DFT results

When substitutional lanthanum on the gallium site in ZnInGaO4 (space group R3m, no. 160) (ordered structure, neutral charge state, defect concentration 1×10²⁰ cm⁻³) is calculated with r²SCAN + T-matrix and Boltzmann transport (remark: this method missed its lab check; the real, disordered material conducts heat much less well), the mean phonon-defect scattering rate from the force-constant change alone (0.5 THz) is 0.016 ns⁻¹, the mean phonon-defect scattering rate from the force-constant change alone (1 THz) is 0.31 ns⁻¹, the mean phonon-defect scattering rate from the force-constant change alone (1.5 THz) is 2.6 ns⁻¹, the mean phonon-defect scattering rate from the force-constant change alone (2 THz) is 77 ns⁻¹, the mean phonon-defect scattering rate from the force-constant change alone (3 THz) is 70 ns⁻¹ and the mean phonon-defect scattering rate from the force-constant change alone (4 THz) is 52 ns⁻¹.
We ran transition-state theory on rev-vdW-DF2//r²SCAN+rVV10 on the reaction O-H* + Mo(cht)(CO)3 → O-Mo(CO)3(cht·H)* (Mo(cht)(CO)3 = tricarbonyl(cycloheptatriene)molybdenum) at a full inhibitor layer of butylphosphonic acid (bound by BuPO3H2 + OH* → PC4H10O3* + H2O; 3.4 per nm²) on a-SiO2 with an OH site density of 4.1 sites/nm² (1.45 nm² slab cell, gas phase at 10 Pa) (remark: not checked against measurements; an unconfirmed saddle; one patch of a glass that a learned potential made; the product can fall back, so it assumes a further step that takes 1 s; the slab has a lower form; with estimated vibrations) and found that its log10 of the net rate per site in s⁻¹, ignoring competing reactions (150 °C) is -32.6, its log10 of the net rate per site in s⁻¹, ignoring competing reactions (250 °C) is -29.1 and its log10 of the net rate per site in s⁻¹, ignoring competing reactions (350 °C) is -26.7.